{"formula": "rhombohedral ordered Ta₀.₂₅Nb₀.₇₅C (112̄0) surface", "sg": "R3̄m", "case": "4.7 Å slab", "xc": "PBEsol", "electronic density of states near the Fermi level (within about 0.2 eV) [states/eV per atom]": 0.590}
{"formula": "tetragonal ZrCuSi₂", "sg": "P4/nmm", "case": "neutral Zrᵢ, pure-element reservoirs, 32-atom supercell", "xc": "r2SCAN", "remark": "doubtful: it includes the strain energy of another functional's geometry", "formation enthalpy [eV]": 2.39}
{"formula": "tetragonal Ga₃AsSb₂ (100) surface", "sg": "I4̄m2", "case": "6.3 Å slab", "xc": "PBEsol", "surface energy per unit area [J/m2]": 0.61}
{"formula": "ThCr2Si2-type SrCo₂P₂ (101) surface", "case": "7.1 Å slab", "xc": "PBEsol", "electron work function [eV]": 4.22}
{"formula": "fluorite-type CoSi₂", "sg": "Fm3̄m", "case": "As_{Si}, substitution level 1/16", "xc": "LDA", "remark": "doubtful: it includes the strain energy of another functional's geometry", "ΔE_sub [eV]": 0.94}
{"formula": "tetragonal YScInN₃ (110) surface", "sg": "I4mm", "case": "7.0 Å slab", "xc": "HSE06", "calculated E_g (direct) [eV]": 1.780}
{"formula": "cubic CdO", "sg": "Fm3̄m", "case": "Al_{Cd}, substitution level 1/16", "xc": "MACE-MPA-0 (machine-learned potential)", "ΔE_sub [eV]": -3.53}
{"formula": "ordered InSb₃Se₃Te₂.₅S₀.₅", "case": "sheet", "xc": "PET-OMAD-S (machine-learned potential)", "enthalpy of formation [eV/atom]": -0.20}
{"formula": "rhombohedral ScTe₂Sb₃Se (112̄0) surface", "sg": "R3m", "case": "8.3 Å slab", "xc": "PBE", "surface energy per unit area [J/m2]": -0.14}
{"formula": "trigonal Mg₃Zn₃S₅Se", "sg": "P3m1", "case": "Au_{Zn} (site 3 of 3), substitution level 1/9", "xc": "PBEsol", "lattice parameter a [Å]": 3.915, "unit-cell parameter c [Å]": 19.45, "average distance from the impurity site to the 4 nearest atoms [Å]": 2.514, "ΔV/V (per-atom volumes) [%]": 0.554}
{"formula": "LaGa2", "sg": "P6/mmm", "case": "neutral O interstitial, 24-atom cell, Ga-rich", "xc": "PBEsol", "formation enthalpy [eV]": -3.83}
{"formula": "cubic CoSbS (001) surface", "sg": "P2₁3", "case": "5.8 Å slab", "xc": "PBEsol", "CBM depth below vacuum [eV]": 4.44}
{"formula": "WMoS2Se2", "sg": "P3m1", "case": "As substituting for Se (site 1 of 4), 1 in 16", "xc": "PBE+D3(BJ)", "lattice parameter a [Å]": 3.218, "unit-cell parameter c [Å]": 24.68, "average distance from the impurity site to the 3 nearest atoms [Å]": 2.548, "ΔV/V (per-atom volumes) [%]": -0.474}
{"formula": "LiZn", "sg": "Pm-3m", "case": "(110) surface, 10.7 Å film", "xc": "revPBE", "electronic density of states near the Fermi level (within about 0.2 eV) [states/eV per atom]": 0.374}
{"formula": "tetragonal TiVO₄", "sg": "P4̄2₁m", "xc": "r2SCAN", "electronic density of states near the Fermi level (within about 0.4 eV) [states/eV per atom]": 0.351, "spin polarisation near the Fermi level [%]": 99.56, "maximum spin magnetic moment on a single atom [μ_B]": 1.022}
{"formula": "monoclinic ordered Sn₀.₅Ge₀.₅Se₂", "sg": "C2/m", "case": "sheet, 1 layer thick", "xc": "rVV10", "CBM depth below vacuum [eV]": 5.65}
{"formula": "monoclinic ordered Mg₀.₅Cd₀.₅Se₀.₂₅Te₀.₇₅", "sg": "Cm", "xc": "PET-OMAD-S (machine-learned potential)", "Hill shear modulus [GPa]": 12.16, "VRH-averaged elastic modulus E [GPa]": 33.02, "VRH Poisson's ratio": 0.357}
{"formula": "tetragonal PtPdSi₂", "sg": "P4mm", "case": "As_{Si} (next to 4 Pd and 2 Pt), substitution level 1/16", "xc": "PBEsol", "electronic density of states near the Fermi level (within about 0.4 eV) [states/eV per atom]": 0.265}
{"formula": "portlandite CaH₂O₂", "case": "sheet, 1 layer thick", "xc": "HSE06@PBE", "calculated E_g (direct) [eV]": 5.337}
{"formula": "NiAl", "case": "(110) film, approximately 12 Å thick, with Pt on the outermost Al sites", "xc": "vdW-DF", "electronic density of states near the Fermi level (within about 0.2 eV) [states/eV per atom]": 0.593}
{"formula": "monoclinic ordered In₀.₅Ga₀.₅Se", "sg": "Cm", "xc": "rVV10", "average volume per atom [A^3/atom]": 26.6}
{"formula": "Ti4MoWNi2Si8", "sg": "Cm", "xc": "PBEsol", "average distance from Mo to its 6 nearest neighbors [Å]": 2.521, "average distance from W to its 6 nearest neighbors [Å]": 2.527}
{"formula": "orthorhombic PdNiSi₂ (110) surface", "sg": "Pmm2", "case": "6.8 Å slab", "xc": "LDA", "electron work function [eV]": 4.95}
{"formula": "trigonal TiSSe", "sg": "P3m1", "xc": "PBEsol", "electronic density of states near the Fermi level (within about 0.2 eV) [states/eV per atom]": 0.261, "average v_F [10⁵ m/s]": 3.725}
{"formula": "rhombohedral AuInSe₂", "sg": "R3m", "xc": "PBE+D3(BJ)", "remark": "without LO-TO splitting", "top zone-centre optical mode [1/cm]": 204}
{"formula": "cubic CoSe2", "sg": "Pa-3", "case": "(001) surface, 8.8 Å film", "xc": "PBE", "electron work function [eV]": 4.64}
{"formula": "Fe2CoNi3O8", "sg": "R-3m", "xc": "PBEsol", "remark": "doubtful", "enthalpy of formation [eV/atom]": -1.05}
{"formula": "Ga2Al3P5", "sg": "Cm", "xc": "PBEsol", "calculated width of the largest electronic gap close to E_F [eV]": 1.460, "calculated highest occupied to lowest unoccupied eigenvalue gap [eV]": 1.460}
{"formula": "hexagonal Mg₅Cd", "sg": "P6̄2m", "xc": "PBE", "electronic density of states near the Fermi level (within about 0.4 eV) [states/eV per atom]": 0.343}
{"formula": "WMoN2", "sg": "P-3m1", "case": "Nb substituting for W, 1 in 9", "xc": "PET-OMat-S (machine-learned potential)", "ΔE_sub [eV]": -1.31}
{"formula": "orthorhombic ordered In₀.₅Al₀.₅As₀.₂₅P₀.₂₅Sb₀.₅", "sg": "Pmm2", "xc": "PBE", "calculated highest occupied to lowest unoccupied eigenvalue gap [eV]": 0.116}
{"formula": "cubic TiTaRe₂", "sg": "Fm3̄m", "xc": "revTPSS", "electronic density of states near the Fermi level (within about 0.4 eV) [states/eV per atom]": 0.533}